Calculated properties

rock-salt ZnSe was studied in TPSS (remark: doubtful), where its density of states within about 0.2 eV of the Fermi energy equals 0.233 states/eV per atom.
Within PBEsol, Be1 Ta2 (space group I4/mcm) is found to have a density of states within about 0.2 eV of the Fermi energy of 0.683 states/eV per atom, a Hill shear modulus of 114.7 GPa, a modulus of elasticity (Hill average) of 288.0 GPa, a stiffness matrix element C11 of 329.7 GPa, a stiffness matrix element C12 of 127.3 GPa and a stiffness matrix element C13 of 146.7 GPa.
C2 Si1 Ta1 (space group R-3m) was studied in PBEsol, where its density of states within about 0.2 eV of the Fermi energy equals 0.259 states/eV per atom, its average v_F equals 6.715 10⁵ m/s, its Hill shear modulus equals 183.7 GPa, its modulus of elasticity (Hill average) equals 455.7 GPa, its stiffness matrix element C11 equals 599.2 GPa and its stiffness matrix element C12 equals 171.6 GPa.
Within r2SCAN, HfZrC2 (space group P4/nmm) is found to have a density of states within about 0.2 eV of the Fermi energy of 0.126 states/eV per atom.
SrPd2Si2 (space group I4/mmm) was studied in PBEsol, where its density of states within about 0.2 eV of the Fermi energy equals 0.561 states/eV per atom, its Hill shear modulus equals 47.37 GPa, its modulus of elasticity (Hill average) equals 123.2 GPa, its stiffness matrix element C11 equals 167.1 GPa, its stiffness matrix element C12 equals 59.00 GPa and its stiffness matrix element C13 equals 79.75 GPa.
Within LDA, Ga (space group Cmce) (+1.8% shear deformation between [010] and [001]) is found to have a density of states within about 0.2 eV of the Fermi energy of 0.213 states/eV per atom, an average v_F of 7.941 10⁵ m/s, a strain energy of 0.850 meV per atom and a stress in shear of 0.824 GPa.
Within PBEsol, cubic Laves phase LuAl2 is found to have a density of states within about 0.2 eV of the Fermi energy of 0.618 states/eV per atom, a Hill shear modulus of 67.42 GPa, a modulus of elasticity (Hill average) of 161.3 GPa, a stiffness matrix element C11 of 189.7 GPa, a stiffness matrix element C12 of 38.10 GPa and a stiffness matrix element C44 of 62.34 GPa.
rock-salt LaP (space group Fm-3m) (at 4 GPa) was studied in rSCAN, where its density of states within about 0.2 eV of the Fermi energy equals 0.054 states/eV per atom.
Within PBEsol, L11 PtCu (space group R-3m) (at 20 GPa) (remark: doubtful) is found to have a density of states within about 0.2 eV of the Fermi energy of 0.390 states/eV per atom.
Within r2SCAN, Nb2 W3 (space group R-3m) is found to have a density of states within about 0.2 eV of the Fermi energy of 0.435 states/eV per atom, a Hill shear modulus of 100.4 GPa, a modulus of elasticity (Hill average) of 266.5 GPa, a stiffness matrix element C11 of 389.9 GPa, a stiffness matrix element C12 of 182.6 GPa and a stiffness matrix element C13 of 204.6 GPa.
As1 Ca3 Ge1 (space group Pm-3m) was studied in PBE, where its density of states within about 0.2 eV of the Fermi energy equals 0.937 states/eV per atom, its Hill shear modulus equals 18.82 GPa, its modulus of elasticity (Hill average) equals 47.28 GPa, its stiffness matrix element C11 equals 78.07 GPa, its stiffness matrix element C12 equals 9.41 GPa and its stiffness matrix element C44 equals 12.29 GPa.
Ag1 Sn3 (space group P-3m1) was studied in r2SCAN, where its density of states within about 0.2 eV of the Fermi energy equals 0.473 states/eV per atom and its average v_F equals 9.677 10⁵ m/s.
hexagonal WN (space group P-6m2) was studied in PBEsol, where its density of states within about 0.2 eV of the Fermi energy equals 0.492 states/eV per atom, its average v_F equals 7.331 10⁵ m/s, its Hill shear modulus equals 180.8 GPa, its modulus of elasticity (Hill average) equals 472.5 GPa, its stiffness matrix element C11 equals 687.1 GPa and its stiffness matrix element C12 equals 209.9 GPa. Experimentally, WN (phase not stated) has a Young's modulus of 390 GPa (single crystal).
WC-type MoC (under uniaxial strain of +1.5% in the [11-20] direction) was studied in PBE, where its density of states within about 0.2 eV of the Fermi energy equals 0.218 states/eV per atom, its average v_F equals 5.527 10⁵ m/s, its direction-averaged ω_p equals 4.163 eV, its direction-averaged ρλ equals 16.54 10⁻¹⁶ Ω m², its strain energy equals 3.824 meV per atom and its uniaxial stress (tension positive) equals 7.630 GPa.
Within PBE, Al3S2 (space group R32) is found to have a density of states within about 0.2 eV of the Fermi energy of 0.371 states/eV per atom.
hcp Mg (space group P6_3/mmc) (+3% isotropic strain within the (0001) plane) was studied in PBEsol, where its density of states within about 0.2 eV of the Fermi energy equals 0.436 states/eV per atom, its average v_F equals 9.284 10⁵ m/s, its direction-averaged ω_p equals 7.559 eV, its free-carrier plasma energy in the ab plane equals 7.543 eV, its Drude plasma frequency for light polarized along c equals 7.593 eV and its direction-averaged ρλ equals 9.895 10⁻¹⁶ Ω m².
Within PBEsol, C2 Hf1 (space group P6/mmm) is found to have a density of states within about 0.2 eV of the Fermi energy of 0.270 states/eV per atom and an average v_F of 8.966 10⁵ m/s.
δ-Al3Ni2 (space group P-3m1) (under uniaxial strain of +3% in the [0001] direction) was studied in PW91, where its density of states within about 0.2 eV of the Fermi energy equals 0.274 states/eV per atom and its uniaxial stress (tension positive) equals 7.110 GPa.
Hf1 N4 Ta1 Zr2 (space group P-6m2) (constrained to the Zr2TaNbN4 lattice) was studied in r2SCAN, where its density of states within about 0.2 eV of the Fermi energy equals 0.353 states/eV per atom.
Si2 Sn2 Sr1 (space group P-3m1) (constrained to the SrAl2Si2 lattice) was studied in r2SCAN, where its density of states within about 0.2 eV of the Fermi energy equals 0.379 states/eV per atom.
WGeSi (space group Fdd2) was studied in PW91, where its density of states within about 0.2 eV of the Fermi energy equals 0.380 states/eV per atom.
Cu3 Pt1 (space group Fm-3m) was studied in r2SCAN+SOC, where its density of states within about 0.2 eV of the Fermi energy equals 0.311 states/eV per atom and its average v_F equals 7.300 10⁵ m/s.
tetragonal LaC2 (space group I4/mmm) was studied in PBE, where its density of states within about 0.2 eV of the Fermi energy equals 0.303 states/eV per atom and its average v_F equals 8.366 10⁵ m/s.
Ag1 Pd1 Sn2 (space group P-3m1) (constrained to the PdNiSn2 lattice) was studied in PBEsol, where its density of states within about 0.2 eV of the Fermi energy equals 0.299 states/eV per atom, its average v_F equals 11.01 10⁵ m/s, its direction-averaged ω_p equals 7.719 eV, its free-carrier plasma energy in the ab plane equals 8.220 eV, its Drude plasma frequency for light polarized along c equals 6.604 eV and its direction-averaged ρλ equals 10.04 10⁻¹⁶ Ω m².